Simulation summary

La2NiIr4Ge3 (P-4m2)
functional: DFT-r2SCAN
occupation n_5d per Ir atom: 8.1
Ir 5d-band center vs. EF (occupied states): -2.98 eV
occupation n_4s per Ge atom: 1.4
Ge 4s-band center vs. EF (occupied states): -9.54 eV
occupation n_4p per Ge atom: 2.8
Ge 4p-band center vs. EF (occupied states): -4.08 eV

BIrMgNi2 (P4/mmm)
functional: DFT-r2SCAN
occupation n_3d per Ni atom: 8.9
Ni 3d-band center vs. EF (occupied states): -1.86 eV
occupation n_5d per Ir atom: 8.2
Ir 5d-band center vs. EF (occupied states): -3.15 eV
occupation n_2p per B atom: 2.8
B 2p-band center vs. EF (occupied states): -4.96 eV